According to r2SCAN, an O atom (bonded to 2 In, 1 Ga and 1 Zn; 2.89 Å from the defect) at an O vacancy (charge +2; the missing O was bonded to 3 In and 1 Zn; nearest metals In at 2.3 Å, In at 2.3 Å, Zn at 2.5 Å, In at 2.5 Å and Ga at 3.4 Å) in amorphous 3:2:1 indium-gallium-zinc oxide (remark: not checked against measurements; a learned potential made the glass; includes a lasting rearrangement of the glass; without the cell's charged background, about 0.2 eV higher per unit of positive charge; with the core hole its sign may differ) has an initial-state O 1s core-level binding energy shift relative to the O average in the defect-free film of 0.34 eV and a change in the atom's initial-state O 1s binding energy on introducing the defect of 0.02 eV.
At the r2SCAN level, an O atom (bonded to 2 Ga and 1 Zn; 3.24 Å from the defect) at interstitial H (charge -1; as H on metal; nearest metals Ga at 1.5 Å, Ga at 2.5 Å, Ga at 2.8 Å, Ga at 2.9 Å and Ga at 2.9 Å) in a-GaZnO (Ga:Zn = 5:1) (remark: not checked against measurements; a learned potential made the glass; usually not the lowest form at this charge; includes a lasting rearrangement of the glass; without the cell's charged background, about 0.2 eV higher per unit of positive charge; with the core hole its sign may differ) shows an initial-state O 1s core-level binding energy shift relative to the O average in the defect-free film of 0.07 eV and a change in the atom's initial-state O 1s binding energy on introducing the defect of 0.07 eV.